Crystal	System	Functional	Remark	Result
IrGa–gallium nitride (0001) interface	-	DFT-r2SCAN	-	interfacial energy γ 1.39 J/m^2
Fm-3m NdSe(100) on Ia-3 Sc2O3(100)	-	r²SCAN+rVV10	-	shortest interatomic distance across the interface 2.25 angstrom; interface dipole Δ 1.24 eV
TiPdGe–germanium(110) interface	-	r²SCAN with HSE06 band edges	this method failed its lab check	E_c − E_F at the interface 0.51 eV; E_F − E_v at the interface 0.14 eV
In0.0625Al0.625Ga0.3125As/gallium arsenide heterojunction (substrate: GaAs(001))	-	HSE06+SOC	-	conduction band discontinuity ΔE_c (positive if higher in GaAs) -0.276 eV; valence band discontinuity ΔE_v (positive if higher in In0.0625Al0.625Ga0.3125As) -0.323 eV; computed energy gap of In0.0625Al0.625Ga0.3125As 1.903 eV; computed energy gap of GaAs 1.304 eV
Fm-3m ZrO2(111) on monolayer MoTe2	-	r²SCAN+rVV10	it rests on a soft mode; an idealized interface; this method failed its lab check	inverse interfacial capacitance density in the static limit 4.8 m²/F; extra SiO₂-equivalent thickness with electronic and lattice screening 1.7 angstrom
magnesium oxide (100) [Fm-3m]/lithium orthoniobate (100) [I-43m] heterojunction	-	r²SCAN+rVV10 with HSE06 band edges	-	valence band discontinuity ΔE_v (positive if higher in MgO) 0.71 eV; conduction band discontinuity ΔE_c (positive if higher in MgO) 1.92 eV
cadmium tin phosphide (110) [I-42d]/zinc germanium arsenide (110) [I-42d] heterojunction	-	r²SCAN+rVV10	not checked against measurements	valence band discontinuity ΔE_v (positive if higher in CdSnP2) -0.38 eV; conduction band discontinuity ΔE_c (positive if higher in CdSnP2) -0.14 eV
Bi_Si at the C54-TiSi2(311)/Si(111) interface	1.3×10¹⁴ cm⁻²	DFT-HSE06	an idealized interface; the same calculation in r2SCAN failed its lab check	n-type Schottky barrier height 0.30 eV; barrier height for hole injection from the contact 0.85 eV
Ca4As2O(001) [I4/mmm] on a barium hydride chloride (001) [P4/nmm] substrate	-	r²SCAN+rVV10	-	separation work 0.82 J/m^2; shortest interatomic distance across the interface 2.68 angstrom; interface dipole Δ -0.73 eV
Pnma Na2S5(110) on F-43m InP(110)	-	r²SCAN+rVV10 with HSE06 band edges	-	valence band discontinuity ΔE_v (positive if higher in Na2S5) -0.49 eV; conduction band discontinuity ΔE_c (positive if higher in Na2S5) 0.91 eV
germanium/Ga0.5625Al0.4375As heterojunction (substrate: Ge(110))	-	HSE06+SOC	-	valence band discontinuity ΔE_v (positive if higher in Ge) 0.877 eV; computed energy gap of Ge 0.716 eV; computed energy gap of Ga0.5625Al0.4375As 1.923 eV
PtSeS/tin monosulfide van der Waals heterostructure	-	r²SCAN+rVV10 with HSE06 band edges	this method failed a lab check: barrier for holes	valence band discontinuity ΔE_v (positive if higher in SnS) 1.120 eV
gold(111) [Fm-3m] on a PtSn2(111) [Fm-3m] substrate	-	r²SCAN+rVV10	-	separation work 1.73 J/m^2; shortest interatomic distance across the interface 2.59 angstrom; interfacial contact potential 0.87 eV
P-421m BaS3(100) on I41/amd ZrSiO4(100)	-	r²SCAN+rVV10 with HSE06 band edges	-	valence band discontinuity ΔE_v (positive if higher in BaS3) 2.93 eV; conduction band discontinuity ΔE_c (positive if higher in BaS3) -1.11 eV
Ti2AlN(0001) [P63/mmc] on top of barium zincate (0001) [P3121]	-	r²SCAN+rVV10 with HSE06 band edges	this method failed a lab check: a barrier's change between two metals on one substrate	E_c − E_F at the interface 0.51 eV; E_F − E_v at the interface 3.47 eV
cobalt monogermanide (100) [C2/m] on a CuBSe2(110) [I-42d] substrate	-	r²SCAN+rVV10	this method failed a lab check: work of separation	separation work 1.42 J/m^2